With r2SCAN meta-GGA, we obtain for an O atom (neighbours Zn at 1.87 Å (which has 4 O), In at 2.03 Å (4 O), In at 2.05 Å (5 O); 2.51 Å from the defect) at an O vacancy holding one H (charge +1; as H on metal; the missing O was bonded to 3 In; nearest metals In at 2.2 Å, In at 2.2 Å, In at 3.0 Å, Zn at 3.2 Å and In at 3.7 Å) in reduced-density amorphous InGaZnO4 (ρ = 4.75 g cm⁻³) (remark: such values missed their lab check; a learned potential made the glass) a ¹⁷O quadrupolar coupling constant C_Q of 5.56 MHz and an electric field gradient asymmetry parameter of 0.47.